According to DFT-LDA, a two-dimensional structure of GaSe has a mean in-plane Young's modulus of the sheet of 75.94 N/m.

According to rev-vdW-DF2, B2NP (P-6m2) has a calculated smallest direct gap of 0.492 eV.